Simulation summary

rhombohedral ZrLaAs2 (R-3m, rhombohedral) | r²SCAN | single-crystal elastic constant C11: 161 GPa | single-crystal elastic constant C12: 47.6 GPa | single-crystal elastic constant C13: 70.6 GPa | single-crystal elastic constant C33: 156 GPa | single-crystal elastic constant C44: 78.9 GPa | single-crystal elastic constant C14: 28.3 GPa
tetragonal InAu4Cu4 (I4/m, tetragonal) | r²SCAN | single-crystal elastic constant C16: 8.4 GPa
triclinic Mn3Fe2SbP6O24 (P1, triclinic) | r2SCAN+U | single-crystal elastic constant C24: 6.3 GPa | single-crystal elastic constant C25: 15.0 GPa | single-crystal elastic constant C26: -3.9 GPa | single-crystal elastic constant C34: 0.4 GPa | single-crystal elastic constant C35: 19.5 GPa | single-crystal elastic constant C36: 4.0 GPa
CuSb2F12 (P-1) | r2SCAN+rVV10 | single-crystal elastic constant C11: 42.6 GPa | single-crystal elastic constant C12: 17.9 GPa | single-crystal elastic constant C13: 15.2 GPa | single-crystal elastic constant C22: 79.4 GPa | single-crystal elastic constant C23: 19.4 GPa | single-crystal elastic constant C33: 45.4 GPa
InGaBi2 (C2/m) | r2SCAN+rVV10 | single-crystal elastic constant C11: 69.4 GPa | single-crystal elastic constant C12: 35.5 GPa | single-crystal elastic constant C13: 22.0 GPa | single-crystal elastic constant C22: 84.8 GPa | single-crystal elastic constant C23: 40.2 GPa | single-crystal elastic constant C33: 64.8 GPa
triclinic NiCaP2O7 (P-1, triclinic) | r2SCAN+U | single-crystal elastic constant C24: 2.1 GPa | single-crystal elastic constant C25: -4.4 GPa | single-crystal elastic constant C26: 15.1 GPa | single-crystal elastic constant C34: 9.0 GPa | single-crystal elastic constant C35: 6.0 GPa | single-crystal elastic constant C36: -2.9 GPa
Pd2Zn6Al (C2/m) | r²SCAN | single-crystal elastic constant C46: 17.9 GPa
Cr3Ti(PO4)6 (P1) | r2SCAN+U | single-crystal elastic constant C11: 130 GPa | single-crystal elastic constant C12: 10.5 GPa | single-crystal elastic constant C13: 41.7 GPa | single-crystal elastic constant C22: 125 GPa | single-crystal elastic constant C23: 42.9 GPa | single-crystal elastic constant C33: 91.4 GPa
monoclinic Ga2InTe3 (C2/m, monoclinic) | r2SCAN+rVV10 | single-crystal elastic constant C11: 28.0 GPa | single-crystal elastic constant C12: 17.8 GPa | single-crystal elastic constant C13: 10.8 GPa | single-crystal elastic constant C22: 71.2 GPa | single-crystal elastic constant C23: 8.7 GPa | single-crystal elastic constant C33: 58.7 GPa
monoclinic Sn2Ag4La3 (C2/m, monoclinic) | r²SCAN | single-crystal elastic constant C11: 102 GPa | single-crystal elastic constant C12: 51.5 GPa | single-crystal elastic constant C13: 36.1 GPa | single-crystal elastic constant C22: 129 GPa | single-crystal elastic constant C23: 49.7 GPa | single-crystal elastic constant C33: 87.5 GPa
monoclinic Al4PdFe3 (P2/m, monoclinic) | r²SCAN | single-crystal elastic constant C46: -14.9 GPa
monoclinic ErNaCl4 (P2/c, monoclinic) | r2SCAN+rVV10 | single-crystal elastic constant C44: 11.4 GPa | single-crystal elastic constant C55: 11.9 GPa | single-crystal elastic constant C66: 15.0 GPa | single-crystal elastic constant C15: 4.4 GPa | single-crystal elastic constant C25: -0.9 GPa | single-crystal elastic constant C35: 6.9 GPa
orthorhombic ScAgSrTe2Se (Cmcm, orthorhombic) | r2SCAN+rVV10 | single-crystal elastic constant C11: 89.9 GPa | single-crystal elastic constant C12: 31.8 GPa | single-crystal elastic constant C13: 30.9 GPa | single-crystal elastic constant C22: 76.9 GPa | single-crystal elastic constant C23: 31.3 GPa | single-crystal elastic constant C33: 89.2 GPa
CsInBr3 (P-1) | r2SCAN+rVV10 | single-crystal elastic constant C44: 4.8 GPa | single-crystal elastic constant C55: 4.9 GPa | single-crystal elastic constant C66: 5.1 GPa | single-crystal elastic constant C14: 0.3 GPa | single-crystal elastic constant C15: 2.4 GPa | single-crystal elastic constant C16: -0.7 GPa
triclinic RhCsF4 (P-1, triclinic) | r²SCAN | single-crystal elastic constant C11: 57.8 GPa | single-crystal elastic constant C12: 14.7 GPa | single-crystal elastic constant C13: 14.9 GPa | single-crystal elastic constant C22: 23.8 GPa | single-crystal elastic constant C23: 19.0 GPa | single-crystal elastic constant C33: 36.3 GPa
Na2Ca3Si3O10 (C2/c) | r²SCAN | single-crystal elastic constant C46: 8.6 GPa